Computed values

| Crystal | Space group | System | Theory | m_e* [m0] |
|---|---|---|---|---|
| ZnGa2Te4 | I-4 | on the lattice of CdGa2Te4 | PBE | 0.10 |